Fe2OCl4 (P-1, #2)
functional: r²SCANh
magnetic moment: 0.0 μB/atom

potassium vanadium oxide (KV4O10) (C2/m, #12)
functional: r²SCAN+U
density: 3.36 g/cm³
energy above competing phases: 4 meV/atom
states at Fermi level: 0.14 per eV per atom

lead(II) metasilicate (PbSiO3) (Pna2_1, #33)
functional: DFT-PBE
calculated band gap: 3.4 eV

bismuth(III) bromide (BiBr3) (P2_13, #198)
functional: DFT-PBE
formation energy: -0.7 eV/atom
experiment: BiBr3 (P21/c): formation enthalpy = -63 kcal/mol (298 K)

potassium nickel aluminum oxide (KNi2AlO6) (Cm, #8)
functional: r²SCAN+rVV10
density: 3.64 g/cm³
energy above competing phases: -20 meV/atom
cohesive energy: 4.94 eV/atom

cesium chromium vanadium fluoride (CsCrVF5) (Imma, #74)
functional: r²SCAN+U
remark: the magnetic order is undecided
magnetic moment: 0.4 μB/atom

sodium lithium thorium nitride (NaLiThN2) (P-3m1, #164)
functional: DFT-r2SCAN
volume: 14 Å³/atom

LiCo2CrO4 (C2/m)
functional: r²SCAN+U
magnetic moment: 1.1 μB/atom